- YZr$_{2}$Zn (space group P4mm, No. 99), neutral vacant Y site (Va$_{Y}$), 32-atom supercell, elemental reference states: HSE06 (remark: doubtful: it includes the strain energy of another functional's geometry) energy of formation 1.38 eV
- CaYPt$_{2}$ (space group P4/mmm, No. 123), neutral antisite Pt on the Ca sublattice (Pt$_{Ca}$), 32-atom supercell, elemental reference states: BEEF-vdW (remark: doubtful: it includes the strain energy of another functional's geometry) energy of formation 1.21 eV
- RbKAlF5 (space group Pmmm), neutral Al vacancy, 32-atom cell, from the pure elements: HSE06 (remark: doubtful: it includes the strain energy of another functional's geometry) energy of formation 18.24 eV
- Ca$_{2}$Pd$_{4}$CuAs$_{3}$ (space group P$\bar{4}$m2, No. 115), neutral antisite Ca on the Pd sublattice (Ca$_{Pd}$) (site 2 of 3), 30-atom supercell, elemental reference states: PBEsol energy of formation -0.35 eV
- MgRhSi$_{2}$ (space group Cmcm, No. 63), neutral antisite Rh on the Si sublattice (Rh$_{Si}$), 32-atom supercell, elemental reference states: TM (remark: doubtful: it includes the strain energy of another functional's geometry) energy of formation 0.42 eV
- ordered CdSe$_{0.5}$Te$_{0.5}$ (space group P3m1, No. 156), neutral antisite Cd on the Te sublattice (Cd$_{Te}$), 36-atom supercell, elemental reference states: MACE-MPA-0+D3(BJ) (machine-learned potential) energy of formation 2.27 eV
- ScTaC$_{2}$ (space group Pmmn, No. 59), neutral vacant Sc site (Va$_{Sc}$), 32-atom supercell, elemental reference states: r²SCAN energy of formation 7.84 eV
- MnC2N2S2 (space group P-1), neutral antisite N on the C sublattice, 28-atom cell, from the pure elements: LDA (remark: doubtful: it includes the strain energy of another functional's geometry) energy of formation -0.79 eV
- PtNiAl3 (space group P3m1), neutral Al vacancy (site 1 of 9), 45-atom cell, from the pure elements: SCAN+rVV10 (remark: doubtful: it includes the strain energy of another functional's geometry) energy of formation 3.73 eV
- TaOI2, neutral Ta vacancy in a sheet, 32-atom cell, from the pure elements: LDA (remark: doubtful: it includes the strain energy of another functional's geometry) energy of formation 5.91 eV
- WMo3S4Se4 (space group Pmm2), neutral Se-on-Mo antisite (site 1 of 3), 24-atom cell, from the pure elements: SevenNet-0 (machine-learned potential) (remark: doubtful: it includes the strain energy of another functional's geometry) energy of formation 4.91 eV
- Hf$_{2}$ZrTiSe$_{8}$ (space group P3m1, No. 156), neutral vacant Se site (Va$_{Se}$) (site 1 of 8), 36-atom supercell, elemental reference states: BEEF-vdW (remark: doubtful: it includes the strain energy of another functional's geometry) energy of formation 3.38 eV